Simulation summary

- Y<sub>2</sub>ScHf<sub>3</sub>N<sub>6</sub> [C2/m]: DFT (r2SCAN) bulk modulus 228 GPa
- BaSrRh2In4 [Amm2]: DFT (r2SCAN) bulk modulus 51 GPa
- Sc<sub>3</sub>PdCu<sub>2</sub>Al<sub>3</sub> [P-62m]: DFT (r2SCAN) bulk modulus 109 GPa
- SrLa2Ag2Al7 [R-3m]: DFT (r2SCAN) bulk modulus 72 GPa
- TaVC<sub>2</sub> [R-3m]: DFT (r2SCAN) bulk modulus 291 GPa
- SrPdPtIn<sub>5</sub> [Imm2]: DFT (r2SCAN) bulk modulus 69 GPa
- Y2AuSn [P21/m]: DFT (r2SCAN) bulk modulus 78 GPa
- PdSc3O6 [R-3]: DFT (r2SCAN) bulk modulus 177 GPa